DFT results

Compound; Space group; System; Method; Result
Y4C3; Pm-3m; no spin; r²SCAN; ΔHf -0.2 eV/atom
CuScSnS3 (copper scandium tin sulfide); Pnma; -; r2SCAN+rVV10; "ρ 4.65 g/cc; energy relative to the most stable decomposition products 43 meV atom⁻¹; cohesive energy Ec 4.64 eV/atom"
Ag2CdGeTe2Se2; C2; -; G0W0 with spin-orbit coupling; calculated energy gap 0.5 eV
CaGa(HAsO4)(AsO4)·2H2O; P21; (10-1) surface; r2SCAN+rVV10; E_surf 0.8 J/m2